Calculated properties

| Crystal | Space group | Theory | Result |
|---|---|---|---|
| C12H10ClFN2O2 | P-1 | r2SCAN with spin–orbit coupling | valence spin splitting 0.00 meV; valence spin splitting coefficient α 0.00 eV Å; conduction spin splitting 0.00 meV; conduction spin splitting coefficient α 0.00 eV Å |
| C5H5NO3S | P21/c | r2SCAN with spin–orbit coupling | valence spin splitting 0.00 meV; valence spin splitting coefficient α 0.00 eV Å; conduction spin splitting 0.00 meV; conduction spin splitting coefficient α 0.00 eV Å |
| UCd2MgO6 | P21/c | r2SCAN with spin–orbit coupling | valence spin splitting 0.00 meV; valence spin splitting coefficient α 0.00 eV Å; conduction spin splitting 0.00 meV; conduction spin splitting coefficient α 0.00 eV Å |
| YWN3 | Pmc21 | r2SCAN with spin–orbit coupling | valence spin splitting 0.00 meV; valence spin splitting coefficient α 0.06 eV Å; conduction spin splitting 400 meV |
| SbPF6 | Pm | r2SCAN with spin–orbit coupling | valence spin splitting 4 meV; conduction spin splitting 150 meV |
| ZnMgRbCl5 | C2/c | r2SCAN with spin–orbit coupling | valence spin splitting 0.00 meV; valence spin splitting coefficient α 0.00 eV Å; conduction spin splitting 0.00 meV; conduction spin splitting coefficient α 0.00 eV Å |
| NASICON-type sodium zirconium phosphate | - | r2SCAN with spin–orbit coupling | valence spin splitting 0.00 meV; valence spin splitting coefficient α 0.00 eV Å; conduction spin splitting 0.00 meV; conduction spin splitting coefficient α 0.00 eV Å |
| BaICl | Pnma | r2SCAN with spin–orbit coupling | valence spin splitting 0.00 meV; valence spin splitting coefficient α 0.00 eV Å; conduction spin splitting 0.00 meV; conduction spin splitting coefficient α 0.00 eV Å |
| SnCuYS3 | Ama2 | r2SCAN with spin–orbit coupling | valence spin splitting 0.00 meV; valence spin splitting coefficient α 0.14 eV Å; conduction spin splitting 13 meV; conduction spin splitting coefficient α 0.13 eV Å |
| double perovskite NbLuBa2O6 | - | r2SCAN with spin–orbit coupling | valence spin splitting 0.00 meV; valence spin splitting coefficient α 0.00 eV Å; conduction split off energy 0.10 eV; conduction spin splitting 0.00 meV; conduction spin splitting coefficient α 0.00 eV Å |
| C11H13BrO2Se | Cc | r2SCAN with spin–orbit coupling | valence spin splitting 0.00 meV; conduction spin splitting 0.00 meV |
| Li6CaCeO6 | P-31c | r2SCAN with spin–orbit coupling | valence spin splitting 0.00 meV; valence spin splitting coefficient α 0.00 eV Å; conduction spin splitting 0.00 meV; conduction spin splitting coefficient α 0.00 eV Å |
| calcium cyanamide | P21/c | r2SCAN with spin–orbit coupling | valence spin splitting 0.00 meV; valence spin splitting coefficient α 0.00 eV Å; conduction spin splitting 0.00 meV; conduction spin splitting coefficient α 0.00 eV Å |
| BaHf15O31 | P1 | r2SCAN with spin–orbit coupling | valence spin splitting 7 meV; valence spin splitting coefficient α 0.06 eV Å; conduction spin splitting 2 meV |
| ordered Cs1.5Na0.5Te | Ibam | r2SCAN with spin–orbit coupling | valence spin splitting 0.00 meV; valence spin splitting coefficient α 0.00 eV Å; conduction spin splitting 0.00 meV; conduction spin splitting coefficient α 0.00 eV Å |
| CdPtP2O8 | C2/m | r2SCAN with spin–orbit coupling | valence spin splitting 0.00 meV; valence spin splitting coefficient α 0.00 eV Å; conduction spin splitting 0.00 meV; conduction spin splitting coefficient α 0.00 eV Å |